DFT results

PBEsol gives Hf3Ru3Ge2Si (P-62m) an E_form of -0.89 eV atom⁻¹.

r²SCAN+SOC gives the (100) face of Mo6Ti (Fmmm) (4.7 Å thick film) an E_vac − E_F of 3.84 eV.

PBEsol+DMFT predicts that a tin-on-niobium substitution (Sn_{Nb}) (site 2 of 2) in VNbN2 (P-6m2) (1 of 12 replaced) has a long-time d-shell moment in the paramagnet (maximum over sites) of 0.175 μ_B and a largest instantaneous d-electron local moment of 1.705 μ_B.

PET-MAD-S 1.6 (machine-learned potential) predicts that the (110) face of Al2YLa (P4/mmm) (10.3 Å thick film) has a surface energy per unit area of 1.04 J/m².